Simulation summary

| Formula | Space group | Theory | S-wave velocity of the polycrystalline material [km s⁻¹] | Elastic Debye temperature θD [K] | experiment |
|---|---|---|---|---|---|
| NiP2 | Pnnm | r2SCAN | 4.506 | 621.6 | - |
| BeMgZn2Te4 | P-42m | MACE-MPA-0 (machine-learned potential) | 2.026 | 219.6 | - |
| SrCa3Au2Sb2 | P-4m2 | PBEsol | 2.030 | 225.9 | - |
| Ca3Mg | P6_3/mmc | PBEsol | 2.036 | 208.2 | - |
| PdRhVW | Pmmm | PBEsol | 3.250 | 447.7 | - |
| Ba2AgAuSb2 | Pc | PET-MAD-S 1.6 (machine-learned potential) | 1.906 | 199.2 | - |
| Ag3In2GaO6 | C2/m | r2SCAN | 2.251 | 315.1 | - |
| BeHgMg2S5TeZn2 | P1 | PET-OMAD-S (machine-learned potential) | 2.406 | 288.5 | - |
| AgGaHg2S2Se2 | Fmm2 | LDA | 1.604 | 186.4 | - |
| MgO3Si | C2/m | PBEsol | 5.047 | 773.0 | MgO3Si (bridgmanite, Pnma): transverse speed of sound 6.69 km/s; MgO3Si (phase not stated): Debye temperature 710 K |
| Cs3La2ScS6 | Cm | HSE06 | 2.223 | 236.2 | - |
| BaCaSi4 | C222_1 | MACE-MPA-0 (machine-learned potential) | 2.421 | 282.9 | - |